Calculations on the dissociation step *HCOOH → *HCO + *OH on I/Mo(110) with 5.3 I atoms per nm² already on the surface (A = 1.12 nm²) with rev-vdW-DF2 (remark: the layer rearranges into a higher form than its reference, and a lower one may exist) yield a C-O distance in the transition state (breaking bond) of 1.87 Å, a magnitude of the transition state's imaginary frequency (rigid slab) of 369 cm-1, a net Bader charge on the adsorbate in the transition state of -1.22 e and a zero-point correction to the forward barrier of -0.06 eV.